Computed values

When tetragonal Hf$_2$Ge (I4/mcm, #140) is calculated with r²SCAN, the energy of formation is -0.72 eV per atom.
We ran HSE06 on hexagonal CuCa$_2$PS (P6$_3$/mmc, #194) and found that its computed band gap is 0.78 eV.